{"compound": "Mo2SSeTe2", "space_group": "No. 156", "system": "S_Se^×, periodic cell with 24 atoms", "method": "rev-vdW-DF2", "calculated widest gap near the Fermi level [eV]": 0.497, "calculated gap between filled and empty levels [eV]": 0.497}
{"compound": "HfSiC2", "space_group": "No. 36", "system": "O_i^×, +1.5% biaxial strain in the (10-10) plane of the ordered structure, 32-atom supercell", "method": "vdW-DF-cx", "calculated widest gap near the Fermi level [eV]": 0.958, "calculated gap between filled and empty levels [eV]": 0.958}
{"compound": "BiSb3S2Te4", "space_group": "No. 8", "system": "N_S (next to 3 Bi), 1 out of 6", "method": "DFT (LDA)", "calculated widest gap near the Fermi level [eV]": 0.530, "calculated gap between filled and empty levels [eV]": 0.000}
{"compound": "Mo2S2SeTe", "space_group": "No. 156", "method": "DFT (LDA)", "calculated widest gap near the Fermi level [eV]": 0.313, "calculated gap between filled and empty levels [eV]": 0.313}
{"compound": "ordered PbS0.4Se0.6", "space_group": "No. 12", "method": "HSE06@PBE", "calculated widest gap near the Fermi level [eV]": 0.724, "calculated gap between filled and empty levels [eV]": 0.724}
{"compound": "cubic magnesium germanide", "system": "V_Mg^×, periodic cell with 24 atoms", "method": "PBE0", "remark": "doubtful: the moment doesn't fit the electron count, so bands are partly filled on this k-mesh", "calculated widest gap near the Fermi level [eV]": 0.439, "calculated gap between filled and empty levels [eV]": 0.000, "net spin moment of the cell [μB]": 0.750, "largest spin moment on one atom [μB]": 0.090, "experiment": "undoped Mg2Ge (Fm-3m): band gap = 0.55 eV (polycrystal, thermal gap, extrapolated to 0 K)"}
{"compound": "MgZn2Te3", "space_group": "No. 44", "system": "V_Te^× (next to 2 Mg and 2 Zn), periodic cell with 30 atoms", "method": "PBE0@PBE", "calculated widest gap near the Fermi level [eV]": 3.141, "calculated gap between filled and empty levels [eV]": 3.141}
{"compound": "zinc sulfide", "space_group": "No. 44", "system": "(110) biaxial strain, ε∥ = +0.75%", "method": "PBE0@PBE", "calculated widest gap near the Fermi level [eV]": 4.041, "calculated gap between filled and empty levels [eV]": 4.041, "experiment": "unstrained ZnS (β, zincblende, F-43m): band gap = 3.84 eV"}
{"compound": "ordered Si0.5Ge2.5N4", "space_group": "No. 6", "system": "Si_Ge^× (site 1 of 5), periodic cell with 42 atoms", "method": "DFT-HSE06", "calculated widest gap near the Fermi level [eV]": 3.859, "calculated gap between filled and empty levels [eV]": 3.859}
{"compound": "LiSrN", "space_group": "No. 131", "method": "DFT-PBEsol", "calculated widest gap near the Fermi level [eV]": 0.212, "calculated gap between filled and empty levels [eV]": 0.212}
{"compound": "scandium aluminate", "space_group": "No. 161", "system": "In_Al, 1 out of 8", "method": "HSEsol", "calculated widest gap near the Fermi level [eV]": 6.611, "calculated gap between filled and empty levels [eV]": 6.611}
{"compound": "tetragonal zinc orthotitanate", "method": "PBEsol+U", "calculated widest gap near the Fermi level [eV]": 2.736, "calculated gap between filled and empty levels [eV]": 2.736, "experiment": "Zn2TiO4 (cubic inverse spinel, Fd-3m): optical gap = 3.44 eV (direct Tauc plot, phase assigned within multiphase powder, diffuse reflectance Tauc plot)"}
{"compound": "tetragonal CsAuBr3 perovskite", "space_group": "No. 139", "system": "Te_Br (5-fold site), 1 out of 18", "method": "DFT-HSE06", "calculated widest gap near the Fermi level [eV]": 1.206, "calculated gap between filled and empty levels [eV]": 0.000, "net spin moment of the cell [μB]": 1, "largest spin moment on one atom [μB]": 0.394, "experiment": "undoped CsAuBr3 (distorted perovskite, I4/mmm): optical gap = 1.6 eV (optical reflectivity)"}
{"compound": "β-silicon nitride", "space_group": "No. 176", "system": "O_N (site 1 of 2), doped with 3.12% oxygen", "method": "DFT (LDA)", "calculated widest gap near the Fermi level [eV]": 3.946, "calculated gap between filled and empty levels [eV]": 0.000, "experiment": "undoped Si3N4 (amorphous): band gap = 5.0 eV (stoichiometric)"}
{"compound": "SnZnSSe", "space_group": "No. 160", "system": "Se_S^×, periodic cell with 28 atoms", "method": "optB88-vdW", "calculated widest gap near the Fermi level [eV]": 0.877, "calculated gap between filled and empty levels [eV]": 0.877}
{"compound": "defect chalcopyrite mercury gallium selenide", "method": "HSE06@PBE", "calculated widest gap near the Fermi level [eV]": 1.780, "calculated gap between filled and empty levels [eV]": 1.780, "experiment": "band gap = 1.95 eV (300 K, unpolarized, optical absorption)"}